La2IrAgIn in P21/m by r2SCAN => electric field gradient V_zz at Ir -39.5 ×10²¹ V/m², η_Q(Ir) 0.75, unsigned quadrupole coupling constant (QCC) of Ir 780 MHz, highest nuclear quadrupole resonance frequency of iridium 425 MHz
monoclinic KBPO₄F in No. 9 by r2SCAN => root-mean-square displacement of potassium atoms along a at 298 K 0.135 Å, square root of the b-axis mean-square displacement of K at 298 K 0.134 Å, root-mean-square displacement of potassium along the c axis at 298 K 0.122 Å, root-mean-square displacement of boron atoms along a at 298 K 0.083 Å, square root of the b-axis mean-square displacement of B at 298 K 0.079 Å, root-mean-square displacement of boron along the c axis at 298 K 0.104 Å
tetragonal AgLa₄ in No. 87 by r2SCAN => η_Q(La) 0.20, electric field gradient V_zz at Ag 2.06 ×10²¹ V/m², η_Q(Ag) 0.00
ErVO3 in Pnma by r2SCAN+U (remark: 4f levels left out) => theoretical E_g^dir 1.02 eV
tetragonal Sn₄AuPt₃Ba₂ in No. 115 by r2SCAN => unsigned quadrupole coupling constant (QCC) of Au 74.1 MHz, highest nuclear quadrupole resonance frequency of gold 37.0 MHz
B0.946Ga0.054N in P63/mmc, random alloy by r2SCAN+rVV10 (remark: The cell didn't keep the structure that is given, since its layers have bonded to each other (one Ga-N contact between them has closed from 3.33 to 2.06 Å), so its values are those of a distorted form) => average length of the boron–nitrogen bonds in this structure 1.45 Å, average length of the gallium–nitrogen bonds in this structure 1.79 Å
tetragonal Al₂SnB₂O₆F₂ in No. 141, oxygen antisite on the fluorine site, under the most favorable growth conditions for the defect by r2SCAN with HSE06 band edges => formation energy E_f of the defect with charge +1 for a Fermi level at the top of the valence band 2.77 eV, formation energy E_f of the defect with charge 0 for a Fermi level at the top of the valence band 2.82 eV, formation energy E_f of the defect with charge -1 for a Fermi level at the top of the valence band 4.33 eV
orthorhombic Ti₂ZrO in No. 65, neutral zirconium vacancy, Zr-rich limit by r2SCAN => unrelaxed defect formation energy 3.95 eV